clean Ag(111), ordered monolayer of the thiol C18H38S (R-SH → RS* + ½ H2, R = octadecyl) by rev-vdW-DF2 (remark: this kind of calculation missed its lab check; without the metal adatoms that real thiolates bind) → packing density with the lowest energy per molecule among 3.97, 4.63 and 5.56 5.56 molecules/nm²